Li2MgO2 (P-3m1) by a fit to the RPA's screening (on r²SCAN's bands) → screening parameter 1.41 Å⁻¹
Zn2GeSiAs4 (P2221) by a fit to the RPA's screening (on r²SCAN's bands) → screening parameter 1.21 Å⁻¹
O2Te (Fdd2) by a fit to the RPA's screening (on r²SCAN's bands) → screening parameter 1.31 Å⁻¹
La4O15SrTi4 (P3c1) by a fit to the RPA's screening (on r²SCAN's bands) → screening parameter 1.43 Å⁻¹
NaCl-type HNa by a fit to the RPA's screening (on r²SCAN's bands) → screening parameter 1.10 Å⁻¹
Li3PO2S2 (P21/c) by a fit to the RPA's screening (on r²SCAN's bands) → screening parameter 1.29 Å⁻¹
KLiTe (P-6m2) by a fit to the RPA's screening (on r²SCAN's bands) → screening parameter 1.09 Å⁻¹
Al2As2Ca (P6_3/mmc) by a fit to the RPA's screening (on r²SCAN's bands) → screening parameter 1.18 Å⁻¹
KNaNb2O6 (R3) by a fit to the RPA's screening (on r²SCAN's bands) → screening parameter 1.37 Å⁻¹
monoclinic Ga2S3 (Cc) by a fit to the RPA's screening (on r²SCAN's bands) → screening parameter 1.25 Å⁻¹
GeNa2S4Zn (I-4) by a fit to the RPA's screening (on r²SCAN's bands) → screening parameter 1.18 Å⁻¹
Br2Cs2F4Ge (I4/mmm) by a fit to the RPA's screening (on r²SCAN's bands) → screening parameter 1.28 Å⁻¹